{"compound": "NbNiPt", "space_group": "No. 47", "system": "periodic 1/1 multilayer", "method": "r2SCAN+rVV10", "electronic density of states near the Fermi level (within about 0.4 eV) [states/eV per atom]": 0.670}
{"compound": "CuPdSn", "space_group": "I4/mmm", "method": "DFT (r2SCAN)", "ΔHf [eV/atom]": -0.24}